DFT results

Calculations on a C vacancy near the interface of SiO2 on 4H-SiC(11-20) (0.8 Å into the 4H-SiC from interface 2, at a site bonded to 1 O + 3 Si) with HSE06 hybrid DFT (remark: one site in one model; shallow levels aren't counted; the defect moves or rebonds away from this site; includes a wider rearrangement of the stack; a charge may be bound only by the small cell) yield an equilibrium charge state for E_F = E_VBM of 4H-SiC of 2 e and a defect charge state with the Fermi level at the conduction band edge of 4H-SiC of -4 e.